Simulation summary

[HSE06 hybrid DFT] C3NH5I, nanosheet, fixed C3NH5Br cell (remark: without LO-TO splitting): top zone-centre optical mode = 3216 cm^-1